formula & symmetry & method & result \\
\hline
K2SrB3CN2 & C2 & r²SCAN+rVV10 & modulus of rigidity (G) 26 GPa; elastic modulus 65 GPa \\
PaMnRu$_{2}$ & R$\bar{3}$m & DFT-r2SCAN & volume 17.6 Å^3/atom \\